Formula  Space group  System  Method  Result
BaAgCu2  R-3m  -  PET-OMat-S (machine-learned potential)  C44 10.27 GPa; ν_VRH 0.344; polycrystalline longitudinal sound velocity 3.063 km/s; vt (polycrystal) 1.493 km/s; elastic Debye temperature θD 172.7 K
CaPb4Se5  I4/m  -  PET-OMat-S (machine-learned potential)  C44 15.22 GPa; ν_VRH 0.271; polycrystalline longitudinal sound velocity 3.339 km/s; vt (polycrystal) 1.870 km/s; elastic Debye temperature θD 200.8 K
Pb₃AuPd₁₂  P4/mmm, tetragonal  -  PET-OMat-S (machine-learned potential)  C44 52.14 GPa; ν_VRH 0.370; polycrystalline longitudinal sound velocity 3.761 km/s; vt (polycrystal) 1.711 km/s; elastic Debye temperature θD 223.3 K
Zn₃Ti₂Hf  P4/mmm, tetragonal  -  HSE06  C44 100.4 GPa; ν_VRH 0.293
BiMgRbCl₆  P312, trigonal  -  MACE-MPA-0 (machine-learned potential)  C44 4.63 GPa; ν_VRH 0.312; polycrystalline longitudinal sound velocity 2.646 km/s; vt (polycrystal) 1.383 km/s; elastic Debye temperature θD 142.0 K
Al₆Ga₂Mn  P-62m, hexagonal  -  PBEsol  C44 33.29 GPa; ν_VRH 0.288; polycrystalline longitudinal sound velocity 5.985 km/s; vt (polycrystal) 3.265 km/s; elastic Debye temperature θD 435.4 K
α-AgGaO2  R-3m  -  SevenNet-0 (machine-learned potential)  C44 14.21 GPa; ν_VRH 0.360
ordered Cd₀.₂₅Zn₀.₇₅Te  I-42m, tetragonal  -  Stillinger-Weber (force field)  C44 23.22 GPa; ν_VRH 0.321; polycrystalline longitudinal sound velocity 3.714 km/s; vt (polycrystal) 1.906 km/s; elastic Debye temperature θD 205.2 K
RhCoZnAl  F-43m  -  vdW-DF3-opt1  C44 115.9 GPa; ν_VRH 0.296; polycrystalline longitudinal sound velocity 6.097 km/s; vt (polycrystal) 3.284 km/s; elastic Debye temperature θD 472.7 K
MoPt5  P-62m  -  MACE-MPA-0 (machine-learned potential)  C44 63.15 GPa; ν_VRH 0.361; polycrystalline longitudinal sound velocity 4.372 km/s; vt (polycrystal) 2.038 km/s; elastic Debye temperature θD 273.3 K
Zr₅C₄  R-3m, rhombohedral  -  MACE-MPA-0 (machine-learned potential)  C44 82.90 GPa; ν_VRH 0.258; polycrystalline longitudinal sound velocity 7.338 km/s; vt (polycrystal) 4.193 km/s; elastic Debye temperature θD 567.6 K
CuCd2ScTe4  I-42m  on the lattice of CuCd2GaTe4  PET-MAD-S 1.6 (machine-learned potential)  C44 13.82 GPa; ν_VRH 0.427; polycrystalline longitudinal sound velocity 3.421 km/s; vt (polycrystal) 1.217 km/s; elastic Debye temperature θD 130.9 K
SnGeSi4N8  I-4  -  PET-OMat-S (machine-learned potential)  C44 153.6 GPa; ν_VRH 0.276; estimated Vickers hardness (empirical correlation) 17.04 GPa; polycrystalline longitudinal sound velocity 8.992 km/s; vt (polycrystal) 5.002 km/s; elastic Debye temperature θD 747.2 K
Ti6Mo7  R-3m  -  MACE-MPA-0 (machine-learned potential)  C44 27.58 GPa; ν_VRH 0.387; polycrystalline longitudinal sound velocity 5.424 km/s; vt (polycrystal) 2.326 km/s; elastic Debye temperature θD 305.3 K
TlMg₇  P-6m2, hexagonal  -  MACE-MPA-0 (machine-learned potential)  C44 15.01 GPa; ν_VRH 0.303; polycrystalline longitudinal sound velocity 4.068 km/s; vt (polycrystal) 2.162 km/s; elastic Debye temperature θD 252.4 K
Ti₄HfC₄P  I4/mmm, tetragonal  -  MACE-MPA-0 (machine-learned potential)  C44 103.7 GPa; ν_VRH 0.205; polycrystalline longitudinal sound velocity 7.779 km/s; vt (polycrystal) 4.736 km/s; elastic Debye temperature θD 682.9 K
Co₂Zr₂Y  I4/mmm, tetragonal  -  MACE-MPA-0 (machine-learned potential)  C44 28.35 GPa; ν_VRH 0.365; polycrystalline longitudinal sound velocity 4.737 km/s; vt (polycrystal) 2.185 km/s; elastic Debye temperature θD 271.3 K
Sc3Ag2In  P4/mmm  -  PET-OMat-S (machine-learned potential)  C44 49.22 GPa; ν_VRH 0.320; polycrystalline longitudinal sound velocity 4.318 km/s; vt (polycrystal) 2.223 km/s; elastic Debye temperature θD 268.0 K
Al₂Ga₄PSb₅  P3m1, trigonal  -  SevenNet-0 (machine-learned potential)  C44 16.52 GPa; ν_VRH 0.330; estimated Vickers hardness (empirical correlation) 2.745 GPa; polycrystalline longitudinal sound velocity 3.883 km/s; vt (polycrystal) 1.955 km/s; elastic Debye temperature θD 214.2 K
AgBaCl₆  R-3m, rhombohedral  -  PET-MAD-S 1.6 (machine-learned potential)  C44 20.91 GPa; ν_VRH 0.306; polycrystalline longitudinal sound velocity 3.566 km/s; vt (polycrystal) 1.887 km/s; elastic Debye temperature θD 211.2 K
ZrHf₃S₅Se₃  P3m1, trigonal  -  PET-OMAD-S+D3(BJ) (machine-learned potential)  C44 21.93 GPa; ν_VRH 0.213
Cu₂LuMg  Fm-3m, cubic  -  PBEsol  C44 37.98 GPa; ν_VRH 0.331; polycrystalline longitudinal sound velocity 3.949 km/s; vt (polycrystal) 1.986 km/s; elastic Debye temperature θD 258.7 K
MgCu₂GeTe₄  I-4, tetragonal  -  MACE-MPA-0+D3(BJ) (machine-learned potential)  C44 18.31 GPa; ν_VRH 0.378; polycrystalline longitudinal sound velocity 3.447 km/s; vt (polycrystal) 1.526 km/s; elastic Debye temperature θD 168.8 K
Ni₃IrZr₃Si₅  R3m, rhombohedral  -  MACE-MPA-0 (machine-learned potential)  C44 6.82 GPa; ν_VRH 0.436; polycrystalline longitudinal sound velocity 4.660 km/s; vt (polycrystal) 1.567 km/s; elastic Debye temperature θD 208.8 K